Ag3Ba2Ge (Pmm2) by r²SCAN -> absorptive part of the interband relative permittivity at 0.5 eV 26, absorptive part of the interband relative permittivity at 0.75 eV 22, absorptive part of the interband relative permittivity at 1 eV 26, absorptive part of the interband relative permittivity at 1.25 eV 19, absorptive part of the interband relative permittivity at 1.5 eV 20, absorptive part of the interband relative permittivity at 2 eV 13
C15 Fe2Pr by r²SCAN -> absorptive part of the interband relative permittivity at 3 eV 16, absorptive part of the interband relative permittivity at 5 eV 6.6
Rh4Zr3Ge4 (Immm) by r²SCAN -> absorptive part of the interband relative permittivity at 0.5 eV 42, absorptive part of the interband relative permittivity at 0.75 eV 24, absorptive part of the interband relative permittivity at 1 eV 19, absorptive part of the interband relative permittivity at 1.25 eV 28, absorptive part of the interband relative permittivity at 1.5 eV 28, absorptive part of the interband relative permittivity at 2 eV 24
Mn4Ti5Zr (P4/mmm) by r²SCAN -> absorptive part of the interband relative permittivity at 0.5 eV 71, absorptive part of the interband relative permittivity at 0.75 eV 50, absorptive part of the interband relative permittivity at 1 eV 41, absorptive part of the interband relative permittivity at 1.25 eV 28, absorptive part of the interband relative permittivity at 1.5 eV 24, absorptive part of the interband relative permittivity at 2 eV 20
Y8BTe4Se3 (R-3m) by r2SCAN+rVV10 -> absorptive part of the interband relative permittivity at 3 eV 4.0, absorptive part of the interband relative permittivity at 5 eV 9.0
NiHfAs (Pnma) by r²SCAN -> absorptive part of the interband relative permittivity at 3 eV 14, absorptive part of the interband relative permittivity at 5 eV 10
Ag2Mg9Ba (I4_1/amd) by r²SCAN -> absorptive part of the interband relative permittivity at 0.5 eV 103, absorptive part of the interband relative permittivity at 0.75 eV 70, absorptive part of the interband relative permittivity at 1 eV 51, absorptive part of the interband relative permittivity at 1.25 eV 36, absorptive part of the interband relative permittivity at 1.5 eV 31, absorptive part of the interband relative permittivity at 2 eV 18
InSr (I4/mmm) by r²SCAN -> absorptive part of the interband relative permittivity at 0.5 eV 21, absorptive part of the interband relative permittivity at 0.75 eV 31, absorptive part of the interband relative permittivity at 1 eV 33, absorptive part of the interband relative permittivity at 1.25 eV 41, absorptive part of the interband relative permittivity at 1.5 eV 22, absorptive part of the interband relative permittivity at 2 eV 16
Zn5MgY4 (P4/mmm) by r²SCAN -> absorptive part of the interband relative permittivity at 0.5 eV 63, absorptive part of the interband relative permittivity at 0.75 eV 39, absorptive part of the interband relative permittivity at 1 eV 33, absorptive part of the interband relative permittivity at 1.25 eV 28, absorptive part of the interband relative permittivity at 1.5 eV 25, absorptive part of the interband relative permittivity at 2 eV 17
IrCu2Cs2O6 (R-3m) by r2SCAN+U -> absorptive part of the interband relative permittivity at 3 eV 1.5, absorptive part of the interband relative permittivity at 5 eV 2.4
marcasite-type cobalt ditelluride by r²SCAN -> absorptive part of the interband relative permittivity at 0.5 eV 46, absorptive part of the interband relative permittivity at 0.75 eV 32, absorptive part of the interband relative permittivity at 1 eV 20, absorptive part of the interband relative permittivity at 1.25 eV 15, absorptive part of the interband relative permittivity at 1.5 eV 14, absorptive part of the interband relative permittivity at 2 eV 18
OsCs2P2 (Ibam) by r2SCAN+rVV10 -> absorptive part of the interband relative permittivity at 3 eV 6.7, absorptive part of the interband relative permittivity at 5 eV 3.8
SrNiSn4 (Cmcm) by r²SCAN -> absorptive part of the interband relative permittivity at 0.5 eV 112, absorptive part of the interband relative permittivity at 0.75 eV 68, absorptive part of the interband relative permittivity at 1 eV 46, absorptive part of the interband relative permittivity at 1.25 eV 37, absorptive part of the interband relative permittivity at 1.5 eV 32, absorptive part of the interband relative permittivity at 2 eV 20
G-phase Ni16Mg6Si7 by r²SCAN -> absorptive part of the interband relative permittivity at 0.5 eV 90, absorptive part of the interband relative permittivity at 0.75 eV 70, absorptive part of the interband relative permittivity at 1 eV 50, absorptive part of the interband relative permittivity at 1.25 eV 31, absorptive part of the interband relative permittivity at 1.5 eV 28, absorptive part of the interband relative permittivity at 2 eV 16
trinickel boride (Ni3B) (P2_1/m) by r²SCAN -> absorptive part of the interband relative permittivity at 0.5 eV 83, absorptive part of the interband relative permittivity at 0.75 eV 54, absorptive part of the interband relative permittivity at 1 eV 41, absorptive part of the interband relative permittivity at 1.25 eV 33, absorptive part of the interband relative permittivity at 1.5 eV 25, absorptive part of the interband relative permittivity at 2 eV 15
SrCo2Ga9 (P6/mmm) by r²SCAN -> absorptive part of the interband relative permittivity at 3 eV 22, absorptive part of the interband relative permittivity at 5 eV 8.7
TaAgS2 (P6_3/mmc) by r²SCAN -> absorptive part of the interband relative permittivity at 0.5 eV 0.01, absorptive part of the interband relative permittivity at 0.75 eV 3.4, absorptive part of the interband relative permittivity at 1 eV 11, absorptive part of the interband relative permittivity at 1.25 eV 11, absorptive part of the interband relative permittivity at 1.5 eV 12, absorptive part of the interband relative permittivity at 2 eV 12
Co3LaSi2 (P6/mmm) by r²SCAN -> absorptive part of the interband relative permittivity at 3 eV 11, absorptive part of the interband relative permittivity at 5 eV 8.0
Zn5Rh2Sr (Immm) by r²SCAN -> absorptive part of the interband relative permittivity at 0.5 eV 66, absorptive part of the interband relative permittivity at 0.75 eV 32, absorptive part of the interband relative permittivity at 1 eV 28, absorptive part of the interband relative permittivity at 1.25 eV 27, absorptive part of the interband relative permittivity at 1.5 eV 23, absorptive part of the interband relative permittivity at 2 eV 13
Ir3Ni2Y (P6/mmm) by r²SCAN -> absorptive part of the interband relative permittivity at 3 eV 16, absorptive part of the interband relative permittivity at 5 eV 5.0
InMgSr3 (Cmcm) by r²SCAN -> absorptive part of the interband relative permittivity at 3 eV 4.9, absorptive part of the interband relative permittivity at 5 eV 1.7
Nb14WGa (P4/mmm) by r²SCAN -> absorptive part of the interband relative permittivity at 0.5 eV 107, absorptive part of the interband relative permittivity at 0.75 eV 75, absorptive part of the interband relative permittivity at 1 eV 53, absorptive part of the interband relative permittivity at 1.25 eV 39, absorptive part of the interband relative permittivity at 1.5 eV 33, absorptive part of the interband relative permittivity at 2 eV 22
In2AuSc (I4/mmm) by r²SCAN -> absorptive part of the interband relative permittivity at 3 eV 12, absorptive part of the interband relative permittivity at 5 eV 6.5
SnRhSc (P-62m) by r²SCAN -> absorptive part of the interband relative permittivity at 0.5 eV 35, absorptive part of the interband relative permittivity at 0.75 eV 8.9, absorptive part of the interband relative permittivity at 1 eV 7.7, absorptive part of the interband relative permittivity at 1.25 eV 13, absorptive part of the interband relative permittivity at 1.5 eV 14, absorptive part of the interband relative permittivity at 2 eV 22